Calculated properties

Calculations on NaLiCuPS4 (I-4) with PBEsol yield a cell volume per atom of 19.2 Å3/atom.
With LDA, we obtain for AgCd2InS4 (I-42m) a cell volume per atom of 23.4 Å3/atom.
With r2SCAN, we obtain for Ir2RhAg (Pmm2) a cell volume per atom of 14.8 Å3/atom.
With HISS, we obtain for ordered Sn0.4Si0.6 (Imm2) (at 3 GPa) a cell volume per atom of 24.2 Å3/atom.
With rev-vdW-DF2, we obtain for Pd3Rh (Pm-3m) a cell volume per atom of 14.8 Å3/atom.
With MACE-MPA-0 (machine-learned potential), we obtain for ZrCu2Si2 (Fmmm) a cell volume per atom of 14.4 Å3/atom.
Calculations on Ba2AgAuAsP (Cm) with r2SCAN yield a cell volume per atom of 26.8 Å3/atom.
Calculations on Ta5Cr (P-3m1) with HSE06 yield a cell volume per atom of 17.1 Å3/atom.
Calculations on Nb4NiRu (P2/m) with SG4 yield a cell volume per atom of 15.9 Å3/atom.
With LDA, we obtain for Zn2ZrO4 (Fd-3m) a cell volume per atom of 11.1 Å3/atom.
With PET-OMat-S (machine-learned potential), we obtain for Ag2HgGeS2Te2 (Fmm2) a cell volume per atom of 28.5 Å3/atom.
With PBEsol, we obtain for GaAlP2 (P-4m2) (+0.5% biaxial strain in the (001) plane) a cell volume per atom of 20.4 Å3/atom.
With MACE-MPA-0 (machine-learned potential), we obtain for In2Ga3P3S3 (Pmm2) a cell volume per atom of 23.9 Å3/atom.
Calculations on Cd2InBi (P4/mmm) with PBEsol yield a cell volume per atom of 25.1 Å3/atom.
Calculations on TlHfS2Cl (P21/m) (+3% uniaxial strain along [010]) with PBEsol yield a cell volume per atom of 25.8 Å3/atom.
With HSE06, we obtain for Ti2GaN (R-3m) a cell volume per atom of 12.8 Å3/atom.
Calculations on ZrPtGeSi (Pmn21) with HSE12s yield a cell volume per atom of 16.7 Å3/atom.
Calculations on NbMoN (P4/nmm) (-2% biaxial strain in the (001) plane) with PBEsol yield a cell volume per atom of 11.9 Å3/atom.
With PBEsol, we obtain for AgAl3 (P2/c) a cell volume per atom of 16.3 Å3/atom.
Calculations on Sn6S2Se3Te (C2/m) with PET-OMat-S (machine-learned potential) yield a cell volume per atom of 28.1 Å3/atom.
With mBEEF, we obtain for ordered HgSn0.5Ge0.5P2 (I-4) a cell volume per atom of 23.8 Å3/atom.
Calculations on CdTl4Sb4S (R3m) with r2SCAN yield a cell volume per atom of 35.2 Å3/atom.
Calculations on FrLiCuPo2 (I-4m2) with HSE06 yield a cell volume per atom of 32.9 Å3/atom.
Calculations on VW (Amm2) with SevenNet-0 (machine-learned potential) yield a cell volume per atom of 14.9 Å3/atom.